DFT results

Calculations on monoclinic InLi2S4Y (P2/m) with r2SCAN yield an electron effective mass of 0.49 mₑ.
Calculations on orthorhombic O7SbSm3 (Cmcm) with r2SCAN yield an electron effective mass of 0.58 mₑ.
With r2SCAN, we obtain for monoclinic Cu2HfSe2Te (C2/m) an electron effective mass of 0.80 mₑ.
Calculations on monoclinic AlCsP2SSe6 (C2) with r2SCAN+rVV10 yield an electron effective mass of 0.70 mₑ.
Calculations on triclinic C17H14O3S (P-1) with r2SCAN+rVV10 yield an electron effective mass of 13.00 mₑ.
With r2SCAN, we obtain for LiBe4P3 (R-3m) an electron effective mass of 0.37 mₑ.
Calculations on Ra2CeUO6 (Fm-3m) with r2SCAN+U yield an electron effective mass of 3.40 mₑ.
Calculations on monoclinic B2Ba2ClLuO6 (P2_1/m) with r2SCAN yield an electron effective mass of 1.00 mₑ.
With r2SCAN+U+rVV10, we obtain for Ca2PbVCl8 (P2/m) an electron effective mass of 3.80 mₑ.
Calculations on trigonal Br6InLiNp (P-31c) with r2SCAN+rVV10 yield an electron effective mass of 15.00 mₑ.
With r2SCAN, we obtain for Ba3Al2(PO4)4 (P-1) an electron effective mass of 0.54 mₑ.
Calculations on 6H hexagonal perovskite Ba3Cr2MoO9 with r2SCAN+U yield an electron effective mass of 2.20 mₑ.